Computed values

| Crystal | Space group | System | Functional | Result |
|---|---|---|---|---|
| Na2Te2O7 | Imma | hole carriers | HSE06+SOC | absolute Seebeck coefficient S(T = 600 K) at doping level N = 1e+18 cm⁻³ 792 μV K⁻¹; absolute Seebeck coefficient S(T = 600 K) at doping level N = 1e+19 cm⁻³ 593 μV K⁻¹; absolute Seebeck coefficient S(T = 600 K) at doping level N = 1e+20 cm⁻³ 394 μV K⁻¹; absolute Seebeck coefficient S(T = 600 K) at doping level N = 1e+21 cm⁻³ 194 μV K⁻¹ |
| Cs3Cr2Cl9 | P63/mmc | - | r²SCAN+U+rVV10 | average second-order on-site IFC of Cs atoms 30 N/m; average second-order on-site IFC of Cr atoms 226 N/m; average second-order on-site IFC of Cl atoms 78 N/m |